Simulation summary

Ge2O3, neutral vacant Ge site (VGe) (3-fold site) in a sheet, germanium-rich, 30 atoms/cell | GAM | formation energy: 3.36 eV
NaLiInGaS4 [I-4] | PBEsol+D3(BJ)+SOC | harmonic mean of the directional hole effective masses: 0.862 m_e
Ba2SrCa [R3m] | DFT-PBEsol | N(E) within ~0.2 eV of EF: 1.358 states/eV per atom | Fermi velocity averaged over the Fermi surface: 2.345 10⁵ m/s
TiTa6W5 (001) surface [Immm], slab thickness = 13.6 Å | DFT-HSE06 (remark: doubtful: it includes the strain energy of another functional's geometry) | surface energy σ: 3.11 J m⁻²
digallium trisulfide [Cm], substitutional Zn on the Ga site (ZnGa) (site 4 of 4), substituted fraction x = 1/12 | DFT-PBEsol | calculated energy separation between the highest filled and lowest empty states: 0.000 eV
In4TeS3 [Pm], neutral Te vacancy, 32-atom cell | DFT-r2SCAN | average outward displacement of the defect's nearest neighbors: -0.183 Å | maximum change in position of a host atom: 0.603 Å
MgHfZrAg [P4mm] | mTASK | calculated bandgap: 0.00 eV
CsFeI3 [C2/m] | SevenNet-l3i5 (machine-learned potential) | enthalpy of formation: -0.86 eV per atom
La8Sb2Te4SeS [C2/m] | DFT-HSE06 (remark: doubtful: it includes the strain energy of another functional's geometry) | enthalpy of formation: -1.86 eV per atom
InCoF6 [R-3], neutral Co antisite on the In site (CoIn), supercell of 32 atoms | DFT-r2SCAN | average outward displacement of the defect's nearest neighbors: -0.149 Å | maximum change in position of a host atom: 0.200 Å
cubic barium metastannate [Pm-3m], substitutional Mg on the Sn site (MgSn), substituted fraction x = 1/8 | DFT-r2SCAN | net μ_spin per cell: 2 Bohr magnetons | largest on-site spin moment: 0.185 Bohr magnetons
Be2HgZnSe4 [Cm] | HISS+SOC | calculated minimum direct energy gap: 2.346 eV
HfTi3Ni3Si5 [Pm], neutral Ti vacancy (next to 4 Ni, 6 Si and 2 Ti), 24-atom cell, from the pure elements | DFT-PBEsol | formation energy: 2.33 eV
K2AuAgO4 [Amm2], (010) surface, 6.4 Å film | DFT (LDA) | CBM depth below vacuum: 4.02 eV
L12 Fe3Ge (311) surface, slab thickness = 6.5 Å | DFT-HSE06 | net magnetic moment μ: 2.09 μ_B/atom
Hf2ZrTi7Zn10 [I4mm] | DFT-HSE06 | calculated bandgap: 0.00 eV
PbAl2TiO6 (001) surface [C2/c], slab thickness = 11.1 Å | DFT-PBEsol | CBM depth below vacuum: 3.56 eV
Al2NP (010) surface [Cm], slab thickness = 8.7 Å | DFT-r2SCAN | surface energy σ: 0.98 J m⁻²
VSb2Se4 [C2/m] | EV93 | largest on-site spin moment: 2.548 Bohr magnetons
MoSSe [R3m], nanosheet, 4-layer stack | r2SCAN+D3(BJ)+SOC (remark: doubtful) | CBM depth below vacuum: 3.82 eV
ZnGaNO [Pca21], substitutional As on the N site (AsN), substituted fraction x = 1/8 | DFT-PBEsol | substitutional energy: 2.35 eV
Nb4GeC2Sb [P-6m2] | DFT-HSE06 | N(E) within ~0.4 eV of EF: 0.373 states/eV per atom
WPd2 (100) surface [Immm], slab thickness = 6.9 Å | DFT (LDA) | N(E) within ~0.2 eV of EF: 0.981 states/eV per atom
CoPt2Ni3 (11-20) surface [P3m1], slab thickness = 6.6 Å | DFT-PBEsol | work function Φ: 4.87 eV